First-principles data

With r²SCAN-D4//ωB97X-D3(BJ), we obtain for the gas-phase protolysis Pt(MeCp)(CH3)2(OH) + H2O → Pt(MeCp)(CH3)(OH)2 + CH4 (remark: the same calculation in ωB97M-V missed its lab check on transition metals' reaction enthalpies) a reaction enthalpy at 298 K of 15.0 kJ/mol. Calculations on the gas-phase protolysis IrHF5 + H2 → IrH2F4 + HF with PW6B95-D3(BJ)//ωB97X-D3(BJ) (remark: the same calculation in ωB97M-V missed its lab check on transition metals' reaction enthalpies; a species has a lower, rearranged form; strong spin-orbit coupling is left out) yield a reaction enthalpy at 298 K of -147.9 kJ/mol. Calculations on the gas-phase oxidative addition Rh(C2H4)Cp + SiHCl3 → RhH(SiCl3)(C2H4)Cp with PW6B95-D3(BJ)//ωB97X-D3(BJ) (remark: the same calculation in ωB97M-V missed its lab check on transition metals' reaction enthalpies) yield a reaction enthalpy at 298 K of -199.5 kJ/mol. Calculations on the gas-phase oxidative addition Ru(acac)2(CO) + HI → RuH(acac)2I(CO) (acac: acetylacetonate) with ωB97M-V//ωB97X-D3(BJ) (remark: this method missed its lab check on transition metals' reaction enthalpies; a species has a lower, rearranged form) yield a reaction enthalpy at 298 K of 0.4 kJ/mol, a Gibbs energy of reaction at 100 °C and 1 bar of 56.2 kJ/mol, a Gibbs energy of reaction at 200 °C and 1 bar of 71.5 kJ/mol, a Gibbs energy of reaction at 300 °C and 1 bar of 86.9 kJ/mol and a Gibbs energy of reaction at 400 °C and 1 bar of 102.2 kJ/mol.